Calculated properties

* Cs2NaAgF6 (cesium sodium silver fluoride) [Fm-3m]: WC E_f -2.13 eV/atom
* Pb2BiTaO6 (lead bismuth tantalum oxide) [Pmm2]: LDA (remark: doubtful: it includes the strain energy of another functional's geometry) E_f -1.92 eV/atom
* MgPdGa6 intermetallic [P4/mmm]: GGA-PBE E_f -0.19 eV/atom
* ScTaGa2As2 [F222]: PBE+SOC (remark: doubtful: it includes the strain energy of another functional's geometry) E_f -0.38 eV/atom
* GaInNSb [P2221]: MACE-MPA-0 (machine-learned potential) (remark: doubtful: it relaxed to a cell whose proportions differ from the given one's by over 8%) E_f 0.09 eV/atom
* Ga2Tl2SeTe3 [Cmcm]: WC (remark: doubtful: it includes the strain energy of another functional's geometry) E_f -0.37 eV/atom
* Bi2ScSbSe6 [R3m]: PBE+D3(BJ) E_f -0.67 eV/atom
* Cd7SeSTe5 [Cm]: r²SCAN E_f -0.61 eV/atom
* Sc2GaAlO6 [R3]: r²SCAN (remark: doubtful: it includes the strain energy of another functional's geometry) E_f -3.21 eV/atom
* ordered Zn0.75Hg0.25S [P3m1]: GGA-PBEsol E_f -0.63 eV/atom
* AgCd2AlTe4 (silver cadmium aluminum telluride) [P1]: GGA-PBEsol E_f -0.31 eV/atom
* Ba2ZrTiO6 [Fm-3m]: r²SCAN E_f -3.56 eV/atom